First-principles data

Calculations on CuTaO3 (R-3c) with GGA-PBEsol yield a mean electron effective mass of 0.57 electron masses.
Calculations on Al4PAs3 (Cm) with r²SCAN (remark: doubtful) yield a mean electron effective mass of 0.37 electron masses.
With GGA-PBE, we obtain for GeSi5C6 (P3m1) (remark: doubtful: the differences between the cells may be largely numerical noise or rounding) a mean electron effective mass of 0.44 electron masses.
Calculations on cubic RbCdF3 (Pm-3m) with GGA-PBEsol yield a mean electron effective mass of 0.42 electron masses.